| formula | space group | theory | result |
|---|---|---|---|
| orthorhombic Cu3VTe2S2 | No. 35 | DFT-r2SCAN | formation enthalpy -0.51 eV per atom |
| orthorhombic Ca2HgBiAs | No. 36 | DFT-r2SCAN | V/N 28.3 A^3/atom |